DFT results

Li3UO4 (#139) was studied in mBEEF, where its net moment equals 0.12 μB per atom.